DFT results

Formula	Space group	System	Theory	LDA decomposition energy (compound minus competing-phase mixture) [meV/atom]
Co₁₁Ga	P3̄m1	compare: mixture	LDA against the same mixture relaxed again	25
alpha-ThSi2-type LaSi2	I41/amd	compare: mixture	LDA against the same mixture relaxed again	-27
Os3Ir2ZnSi4	R-3m	compare: mixture	LDA against the same mixture relaxed again	57
Pa₂Ni₉P	Immm	compare: mixture	LDA against the same mixture relaxed again	-12
CsCu₅AuP₂	P4/mmm	compare: mixture	LDA against the same mixture relaxed again	28
TaRu3C	Pm-3m	compare: mixture	LDA against the same mixture relaxed again	193
LiRh₃Ga₂	P3̄m1	compare: mixture	LDA against the same mixture relaxed again	-22
Fe₂GaB₂	Cmmm	compare: mixture	LDA against the same mixture relaxed again	51
Ca₁₈Mg₅PtO₂₄	P1̄	compare: mixture	LDA against the same mixture relaxed again	98
orthorhombic CuGeO3	Pmma	compare: mixture	LDA against the same mixture relaxed again	124
Y₄Te₄I	I4/m	compare: mixture	LDA against the same mixture relaxed again	36
MgGe(BO3)2	R-3	compare: mixture	LDA against the same mixture relaxed again	-3
Nb₁₃Co₁₁Ge₁₂	Pm	compare: mixture	LDA against the same mixture relaxed again	88
YIrSi	Pnma	compare: mixture	LDA against the same mixture relaxed again	-38
PbAl₄O₇	C2/c	compare: mixture	LDA against the same mixture relaxed again	90